First-principles data

Compound, System, Theory, Remark, Result
the fourth transition state in the aqueous cleavage of the Si-O bond of Si(NH2)2(OH)-OSiH3 (a cluster model of silicon oxynitride) by F⁻ with NH4⁺, "3 further explicit waters, etchant at 1 mol/L, its parts already together, associative path; at this point: Si-O breaks", B3LYP-D4/C-PCM, -, Si-O bond distance (bond to the leaving group) 2.627 Å; magnitude of the unstable-mode frequency 150 cm⁻¹
splitting of the Si–Si bond of the SiGeSn model cluster Si(SiH3)(SnH3)(OH)-SiH3 in water with HF2⁻ as the etching species, "3 further explicit waters, etchant at 1 mol/L, associative path", ωB97M-V/C-PCM//B3LYP-D4, this method missed its lab check; the change with temperature is unreliable, log10 of the reaction rate per bond in 1/s from the Eyring equation at 80 °C with 1 M etchant 0.6